First-principles data

crystal & space group & system & functional & remark & result & expt. \\
\hline
FePtCu intermetallic & Imm2 & (010) surface, 9.1 Å slab & r2SCAN & - & average DOS within approximately ±0.2 eV of the Fermi level 0.566 states/eV per atom; spin polarisation near the Fermi level -48.09 %; maximum site-projected spin moment 3.318 Bohr magnetons & - \\
Ba2Au3AgGa4 intermetallic & C222 & La on the Ba site, 1 out of 6 & PBEsol & - & average DOS within approximately ±0.4 eV of the Fermi level 0.537 states/eV per atom & - \\
NpAsTe & P4/nmm & (100) surface, 10.1 Å film & PBEsol & - & nearest-neighbor distance averaged over all atoms 2.908 angstrom; extent of the slab's atomic coordinates along the surface normal 8.520 angstrom; closest atom–atom distance 2.722 angstrom & - \\
Cs3Bi2Cl9 (cesium nonachlorodibismuthate) & P321 & (10-11) surface, 10.8 Å slab & N12-SX & - & valence band maximum below the vacuum level 6.79 eV & - \\
V10Co intermetallic & C2/m & - & r2SCAN & - & average DOS within approximately ±0.4 eV of the Fermi level 1.209 states/eV per atom & - \\
hcp barium & P63/mmc & (10-10) surface, 15.0 Å slab & r2SCAN & - & calculated VBM–CBM gap 0.00 eV & bulk Ba (phase not stated): band gap = 0 eV (metallic, no gap) \\
francium manganese bromide (FrMnBr3) & P63/mmc & - & r2SCAN & not the ground state & average volume per atom 34.3 Å3/atom & - \\
Ba4Rh2AuZn intermetallic & P-6m2 & neutral Au vacancy, 32-atom cell, chemical potentials of the pure elements & HSE06 & doubtful: it includes the strain energy of another functional's geometry & energy of formation 1.07 eV & - \\
LaSn & Cmcm & - & r2SCAN & - & calculated VBM–CBM gap 0.00 eV & - \\
manganese zinc oxide (Mn2ZnO6) & P-31m & - & PBEsol & - & polycrystalline shear wave velocity 3.698 km/s; elastic Debye temperature θ_D 581.4 K & - \\
barium niobium oxide (Ba2Nb5O9) & P4/mmm & - & HSE06 & - & average DOS within approximately ±0.4 eV of the Fermi level 0.119 states/eV per atom & - \\
Ta4WMo intermetallic & - & (110)-oriented film, thickness ≈ 9 Å, Fe substituted for the outermost W & PBEsol & - & average DOS within approximately ±0.2 eV of the Fermi level 0.928 states/eV per atom & - \\
Nb4GaC2P & P-6m2 & Li on the Ga site, 1 out of 4 & PET-OMat-S (machine-learned potential) & - & substitution energy E_sub 1.39 eV & - \\
vanadium tin platinum sulfide (VSn2PtS8) & Cm & two-dimensional structure, 2-layer & HSE06+D3(BJ) & - & maximum site-projected spin moment 1.128 Bohr magnetons & - \\
BaHfP2 & R-3m & neutral P vacancy, 28-atom cell & r2SCAN-L & - & average DOS within approximately ±0.4 eV of the Fermi level 0.327 states/eV per atom & - \\
Au8Ag3 intermetallic & - & (100)-oriented film, around 13 Å thick, {510} surface in the parent cubic setting, substitutional Hg on the outermost Au sites & PBEsol & - & work function Φ 4.72 eV & - \\
indium tin chromium fluoride (InSnCrF6) & P3 & two-dimensional structure, 1 monolayer & rev-vdW-DF2 & doubtful & valence band maximum below the vacuum level 7.41 eV & - \\
molybdenum ruthenium selenide (Mo2RuSe4) & P-1 & W on the Mo site (site 1 of 2), 1 out of 8 & HSE06 & - & calculated largest gap near E_F 0.970 eV; calculated energy of the lowest unoccupied state relative to the highest occupied state 0.970 eV & undoped Mo2RuSe4 (Chevrel phase, R-3): band gap = 1.3 eV \\
TaW2CrN4 & P1 & - & PBEsol+DMFT & - & long-time d-shell moment in the paramagnet (maximum over sites) 2.313 Bohr magnetons; largest instantaneous d-shell magnetic moment 2.823 Bohr magnetons & - \\
Pt2Sn5 intermetallic & - & (10-11)-oriented film, with a thickness of about 8 Å & SG4 & - & average DOS within approximately ±0.2 eV of the Fermi level 0.450 states/eV per atom & - \\
AcOBr & P4/nmm & neutral Br vacancy, 24-atom cell, from the pure elements & LDA & doubtful: it includes the strain energy of another functional's geometry & energy of formation 4.53 eV & - \\
LaPtPdAl2 intermetallic & P4/nmm & (100) surface, 6.5 Å slab & r2SCAN+SOC & - & work function Φ 3.79 eV & - \\
calcium nickel silicide (CaNi4Si6) & I-42m & Sn on the Si site (8-fold site), 1 out of 18 & r2SCAN+SOC & doubtful: it includes the strain energy of another functional's geometry & substitution energy E_sub 0.69 eV & - \\
tantalum tungsten molybdenum oxide (Ta2WMoO11) & R3m & two-dimensional structure, 2-layer & HSE06 & doubtful & valence band maximum below the vacuum level 10.07 eV & - \\